Computed values

Q: What does r2SCAN meta-GGA give for LiAcPd2Ge2 (space group P-3m1)?
A: The intensity reflection coefficient at 450 nm is 34 %, the intensity reflection coefficient at 550 nm is 57 %, the intensity reflection coefficient at 633 nm is 54 % and the intensity reflection coefficient at 650 nm is 55 %.

Task: estimate the r2SCAN meta-GGA result for Ti₃Ru (space group Immm).
Answer: calculated band gap Eg 0.00 eV

Q: What does r2SCAN meta-GGA give for MgRuIrO6 (space group P-31c)?
A: The distance between the nearest iridium and oxygen atoms is 1.95 Å, the distance between the nearest ruthenium and oxygen atoms is 1.95 Å and the distance between the nearest magnesium and oxygen atoms is 2.01 Å.

Q: What does r2SCAN meta-GGA give for La₂Mn₂Si₂C (space group C2/m)?
A: The intraband plasma frequency is 1.62 eV, the rms band velocity at the Fermi level is 2.03 ×10⁵ m/s, the electrical resistivity times electron MFP is 41.2 ×10⁻¹⁶ Ω m², the ħω_p,min is 1.56 eV, the ωp,max is 1.71 eV and the ρ × λ (best axis) is 36.1 ×10⁻¹⁶ Ω m².

Q: What does r2SCAN meta-GGA give for RaMgGe (space group P4/nmm)?
A: The DOS at the Fermi level (SOC included) is 0.07 per eV per atom.

Task: estimate the r²SCAN+U result for InCrO₃ (space group Pnma).
Answer: mean net atomic charge of In from Bader analysis 1.97 e, mean net atomic charge of Cr from Bader analysis 1.87 e and mean net atomic charge of O from Bader analysis -1.28 e

Q: What does r2SCAN meta-GGA give for Y5In4Ga (space group P4/mmm)?
A: The formation energy per atom is -0.61 eV per atom.

Task: estimate the r2SCAN meta-GGA result for V₂RuN (space group P6₃/mmc).
Answer: mean net atomic charge of V from Bader analysis 1.29 e, mean net atomic charge of Ru from Bader analysis -0.88 e and mean net atomic charge of N from Bader analysis -1.71 e